DFT results

compound	system	functional	remark	result
β-silicon nitride	Cr_Si, neutral charge state, spin moment 2 μB, defect density 1×10²⁰ cm⁻³	r²SCAN + T-matrix and Boltzmann transport	this method missed its lab check; leaves out scattering by the defect's spin or reorientation; this method makes the pure crystal's conductivity far too high	average phonon-defect relaxation rate 1/τ at 2 THz, mass mismatch only 0.10 ns⁻¹; average phonon-defect relaxation rate 1/τ at 3 THz, mass mismatch only 0.75 ns⁻¹; average phonon-defect relaxation rate 1/τ at 4 THz, mass mismatch only 2.1 ns⁻¹; average phonon-defect relaxation rate 1/τ at 6 THz, mass mismatch only 20 ns⁻¹; average phonon-defect relaxation rate 1/τ at 8 THz, mass mismatch only 37 ns⁻¹; average phonon-defect relaxation rate 1/τ at 12 THz, mass mismatch only 29 ns⁻¹
electron-impact fragmentation of NbBr₅ gas into the cation NbBr₄⁺ and the atomic anion Br⁻	-	B2GP-PLYP-D3(BJ)//ωB97X-D3(BJ)	not checked against measurements	thermodynamic threshold (T = 0 K) 6.38 eV